DFT results

| compound | symmetry | system | theory | net magnetization [μB/atom] |
|---|---|---|---|---|
| Re4S5Se3 | P3m1 | on the lattice of W4S5Se3 | HSE06+D3(BJ) | 0.21 |